formation of Al(CH3CH(CH2)CH3)* and Cl* from Al(CH3CH(CH2)CH3)Cl* on the IrAl(110) surface terminated by aluminum and iridium
functional: harmonic transition-state theory on optB88-vdW//rev-vdW-DF2
remark: the same calculation in rev-vdW-DF2 missed its lab check on barriers
log₁₀ of the forward rate constant kf (s⁻¹) at 200 °C: 9.6
log₁₀ of the forward rate constant kf (s⁻¹) at 300 °C: 10.1
log₁₀ of the forward rate constant kf (s⁻¹) at 400 °C: 10.4
log10 of the reverse reaction rate per site in s⁻¹ at unit coverages and 300 °C: 11.9